Computed values

According to r²SCAN, ordered Hf0.5Zr0.5N in R-3m, rhombohedral (ε_biax = -1.5% in the (0001) plane) has a density of states within about 0.2 eV of the Fermi level of 0.288 states/eV per atom and a mean Fermi velocity of 8.606 10⁵ m/s.